Calculated properties

| formula | symmetry | system | method | E_surf [J m-2] |
|---|---|---|---|---|
| B2CaO6Si (10-14) | R-3, rhombohedral | - | r2SCAN | 0.76 |
| Be6SnTe8 (001) | P-42m, tetragonal | - | r²SCAN+rVV10 | 0.46 |
| NiO3Sr (11-1) | C2/c, monoclinic | no spin | r²SCAN+U+rVV10 | 1.32 |
| LiMg2AuAs2 | I-42d | (111) surface | r2SCAN | 0.56 |